crystal & space group & system & method & result \\
\hline
hexagonal Hf5 Si3 & P6$_3$/mcm, #193 & structure optimized with r2SCAN & r²SCAN & Sharvin conductance per unit area through the (0001) plane 0.377 ×10¹⁵ S/m²; Sharvin conductance per unit area through the (10$\bar{1}$0) plane 0.261 ×10¹⁵ S/m²; Sharvin conductance per unit area through the (11$\bar{2}$0) plane 0.259 ×10¹⁵ S/m²; Sharvin conductance per unit area through the (10$\bar{1}$1) plane 0.358 ×10¹⁵ S/m² \\
orthorhombic Pb2 Y1 & Cmcm, #63 & relaxed using the r2SCAN functional, c the shortest axis and b the longest & r²SCAN & Sharvin conductance per unit area through the (001) plane 0.594 ×10¹⁵ S/m²; Sharvin conductance per unit area through the (100) plane 0.466 ×10¹⁵ S/m²; Sharvin conductance per unit area through the (010) plane 0.401 ×10¹⁵ S/m²; Sharvin conductance per unit area through the (110) plane 0.463 ×10¹⁵ S/m²; Sharvin conductance per unit area through the (101) plane 0.516 ×10¹⁵ S/m²; Sharvin conductance per unit area through the (011) plane 0.588 ×10¹⁵ S/m² \\